Simulation summary

Calculations on Hf6TeSe3 (#38) with SCAN yield a mean density of states in a window of roughly ±0.2 eV centred on EF of 0.295 states/eV per atom. Calculations on intermetallic TiCuGaAl (#47) with MS1 yield a mean density of states in a window of roughly ±0.2 eV centred on EF of 0.432 states/eV per atom and a mean carrier speed at the Fermi energy of 4.839 10⁵ m/s. With HSE12s, we obtain for intermetallic AlSc2In (#47) (on the lattice of MgSc2In) a mean density of states in a window of roughly ±0.2 eV centred on EF of 0.631 states/eV per atom and a mean carrier speed at the Fermi energy of 3.966 10⁵ m/s. With PBEsol, we obtain for intermetallic ZrAg2 (#139) (on the lattice of YAg2) a mean density of states in a window of roughly ±0.2 eV centred on EF of 0.616 states/eV per atom, a mean carrier speed at the Fermi energy of 2.165 10⁵ m/s, a ħω_p (directional average) of 1.975 eV, a bare in-plane plasma frequency ωp,ab of 2.190 eV, a Drude plasma frequency for light polarized along c of 1.452 eV and an orientationally averaged ρλ figure of merit of 35.50 10⁻¹⁶ Ω m².